compound & method & result \\
\hline
Si jump along O-Si⁴⁺-O around site 1 (Si-O-Si bond angles of 118° and 132°) in Si(001)/SiO$_{2}$ interface model A strained by +3.0% & PET-MAD (a learned potential) & form. energy w.r.t. the atom in c-Si 4.85 eV; energy difference for the hop (final minus initial) -1.44 eV \\
Si hopping along O-Ge(for Si⁴⁺)-CH2(for O) at a Si(111)/SiO2 interface, model A (around 16: Si-O-Si 139° and 152°) & PET-MAD (a learned potential) & form. energy w.r.t. the atom in c-Si 2.53 eV; energy difference for the hop (final minus initial) 0.743 eV \\
Cu hopping along Si⁰-Si³⁺-O at a Si(111)/SiO2 interface, model E (entry 33: Si-Si 2.43 Å, Si-O-Si 131°) & PET-MAD (a learned potential) & form. energy w.r.t. the atom in c-Si 0.33 eV; migration barrier 1.84 eV \\
Si diffusion step via Si(3+)–Ge–O, where Ge replaces another Si(3+), in amorphous SiO$_{2}$ with one O vacancy (entry 6, Si–Si bond length 2.32 Å, Si–O–Si bond angle 155°) strained by -2.2% & HSE06 & form. energy w.r.t. the atom in c-Si 3.39 eV; energy difference for the hop (final minus initial) -0.826 eV; migration barrier 1.14 eV \\
C diffusion hop along the S_O–Si⁴⁺–O path in Si(001)/SiO$_{2}$ interface model B (around site 12, ∠Si–O–Si = 138° and 133°) at a strain of -3.0% & PET-MAD (a learned potential) & form. energy w.r.t. the atom in c-Si 3.92 eV; energy difference for the hop (final minus initial) 0.380 eV \\
C hopping along Si⁰-Si¹⁺-O at a Si(110)/SiO2 interface, model D (entry 50: Si-Si 2.33 Å, Si-O-Si 149°) & PET-MAD (a learned potential) & form. energy w.r.t. the atom in c-Si -0.0501 eV; migration barrier 3.88 eV \\
Si hopping along O-Sn(for Si⁴⁺)-O at a Si(001)/SiO2 interface, model A (around 1: Si-O-Si 118° and 132°) at +5.0% strain & PET-MAD (a learned potential) & form. energy w.r.t. the atom in c-Si -1.35 eV; energy difference for the hop (final minus initial) 2.87 eV \\
jump of sodium along O–Si(IV)–O around site 18 in model D of amorphous SiO$_{2}$ (∠Si–O–Si = 116° and 148°) & PET-MAD (a learned potential) & form. energy w.r.t. the atom in c-Si -4.25 eV; migration barrier 3.81 eV \\
Ge hopping along Ge(for Si³⁺)-O-Si⁴⁺ at a Si(111)/SiO2 interface, model A (across 3: Si-O-Si 124°) at -5.0% strain & PET-MAD (a learned potential) & form. energy w.r.t. the atom in c-Si 2.59 eV; energy difference for the hop (final minus initial) 0.418 eV \\
Pb migration along Si⁰–Ge–O (Ge replacing Si³⁺) at the Si(001)/SiO$_{2}$ interface under +2.5% strain (model A, entry 1, Si–Si bond length 2.39 Å, Si–O–Si bond angle 118°) & r2SCAN (CP2K, on a learned potential's structure) & form. energy w.r.t. the atom in c-Si 2.46 eV; energy difference for the hop (final minus initial) -0.964 eV \\
Pt hopping along O-Si⁴⁺-O in amorphous SiO2, model F (around 46: Si-O-Si 125° and 122°) & HSE06 (VASP, on relaxed structures, arrangements: 3) & form. energy w.r.t. the atom in c-Si 3.49 eV; energy difference for the hop (final minus initial) 0.395 eV \\
Pb moving from Si²⁺ to Si⁴⁺ across S-substituted O site 26 (159° Si-O-Si angle) at the rough interface of SiO$_{2}$ on (001)-oriented Si & HSE06 & form. energy w.r.t. the atom in c-Si 1.06 eV; energy difference for the hop (final minus initial) 0.122 eV \\
elementary diffusion step of antimony along an O-Si⁴⁺-O linkage in amorphous SiO$_{2}$ (structure C, around site 60, Si-O-Si bridging angles 131° and 129°) & HSE06 & form. energy w.r.t. the atom in c-Si 3.60 eV; energy difference for the hop (final minus initial) 0.467 eV; migration barrier 1.87 eV \\
Rb hopping along O-Si⁴⁺-O at a Si(111)/SiO2 interface, model A (around 7: Si-O-Si 131° and 127°) at -2.4% strain & PET-MAD (a learned potential) & form. energy w.r.t. the atom in c-Si -6.46 eV; energy difference for the hop (final minus initial) -0.0488 eV \\
Cs diffusion via the O-Al-O path around site 79 in a-SiO$_{2}$ model A (Al on a Si⁴⁺ site, Si-O-Si bond angles of 137° and 138°) & PET-MAD (a learned potential) & form. energy w.r.t. the atom in c-Si -10.6 eV; energy difference for the hop (final minus initial) 0.168 eV \\
arsenic diffusion via the Si¹⁺-O-Sn route with tin substituted for Si⁴⁺ in model A of the Si(110)/SiO$_{2}$ interface (across path 33, Si-O-Si bond angle 160°) at a strain of -3.0% & r2SCAN (VASP, on a learned potential's structure, spin orbit: False) & form. energy w.r.t. the atom in c-Si -0.544 eV; energy difference for the hop (final minus initial) 3.52 eV \\